Computed values

At the GGA-PBEsol level, the (001) surface of CaGeO3 (C2/c) (10.7 Å film) shows a surface formation energy of 0.76 J m-2.
At the SevenNet-l3i5 (machine-learned potential) level, the (010) surface of orthorhombic CoNiGe2 (Pmn2_1) (5.3 Å film) shows a surface formation energy of 1.58 J m-2.
According to vdW-DF-cx, the (110) surface of tetragonal GaSn2Sb (I-42d) (11.2 Å film) (remark: doubtful: it includes the strain energy of another functional's geometry) has a surface formation energy of 0.67 J m-2.
At the LDA level, the (11-20) surface of hexagonal Ba2TlPCl2 (P-6m2) (4.4 Å film) (remark: doubtful: it includes the strain energy of another functional's geometry) shows a surface formation energy of 0.39 J m-2.
According to GGA-PBEsol, the (100) surface of tetragonal Nb6WPd (I4/mmm) (4.6 Å film) has a surface formation energy of 2.46 J m-2.
According to vdW-DF-C09, the (110) surface of cubic MgZrRhIn (F-43m) (9.3 Å film) (remark: doubtful: it includes the strain energy of another functional's geometry) has a surface formation energy of 1.77 J m-2.
At the r²SCAN+D3(BJ)-ATM level, the (110) surface of MgSc3Pd2 (P4/mmm) (7.1 Å film) shows a surface formation energy of 1.41 J m-2.
At the HSE level, the (100) surface of BaCoNiP2 (I-4m2) (3.8 Å film) (remark: doubtful: it includes the strain energy of another functional's geometry) shows a surface formation energy of 0.83 J m-2.
According to HSE, the (100) surface of YbAg2Si2 (I4/mmm) (6.2 Å film) (remark: doubtful: it includes the strain energy of another functional's geometry) has a surface formation energy of 1.17 J m-2.
According to r²SCAN, the (101) surface of TiNb4Ge3 (I4/mcm) (9.0 Å film) has a surface formation energy of 1.92 J m-2.
At the r²SCAN+SOC level, the (100) surface of orthorhombic TiBi2 (Fddd) (8.6 Å film) (remark: doubtful: it includes the strain energy of another functional's geometry) shows a surface formation energy of 0.62 J m-2.
At the rev-vdW-DF2 level, the (100) surface of SrIn2Bi (Pmmn) (9.7 Å film) (remark: doubtful: it includes the strain energy of another functional's geometry) shows a surface formation energy of 0.51 J m-2.
According to rVV10, the (010) surface of Li2S (Pnma) (7.5 Å film) (remark: doubtful: it includes the strain energy of another functional's geometry) has a surface formation energy of 0.68 J m-2.
At the HSE12s level, the (11-20) surface of hexagonal SrPt2Si (P6_222) (10.3 Å film) (remark: doubtful: it includes the strain energy of another functional's geometry) shows a surface formation energy of 1.33 J m-2.
According to r²SCAN+D3(BJ), the (010) surface of orthorhombic Sr8MgIn2 (Immm) (9.6 Å film) has a surface formation energy of 0.54 J m-2.
According to r²SCAN, the (110) surface of orthorhombic Zr3TaSi2 (Fmm2) (6.8 Å film) has a surface formation energy of 2.34 J m-2.
According to r²SCAN, the (001) surface of orthorhombic ScTi3 (Pmmn) (10.4 Å film) has a surface formation energy of 1.72 J m-2.
According to r²SCAN, the (001) surface of tetragonal TmAu2 (I4/mmm) (4.5 Å film) has a surface formation energy of 0.97 J m-2.
At the OFR2 level, the (110) surface of tetragonal ordered Hf0.2Ti0.8C (I4/mmm) (8.7 Å film) (remark: doubtful: it includes the strain energy of another functional's geometry) shows a surface formation energy of 1.80 J m-2.
According to HISS, the (100) surface of tetragonal ZrTiSn (I4/mmm) (7.9 Å film) (remark: doubtful: it includes the strain energy of another functional's geometry) has a surface formation energy of 1.95 J m-2.
At the SevenNet-l3i5 (machine-learned potential) level, the (111) surface of vacancy-ordered double perovskite potassium hexachlorotitanate (Fm-3m) (16.9 Å film) shows a surface formation energy of 0.04 J m-2.
At the PBEsol+SOC level, the (111) surface of NpH2 (Fm-3m) (5.9 Å film) (remark: not the ground state; doubtful: differences from other cells or methods may come from unequal k-meshes, smearings or other settings) shows a surface formation energy of 1.14 J m-2.
At the LDA level, the (10-11) surface of rhombohedral Pt2NiIn4 (R-3m) (3.6 Å film) (remark: doubtful: it includes the strain energy of another functional's geometry) shows a surface formation energy of 1.07 J m-2.
According to MEAM (force field), the (110) surface of TiV3 (Cmcm) (9.9 Å film) has a surface formation energy of 2.89 J m-2.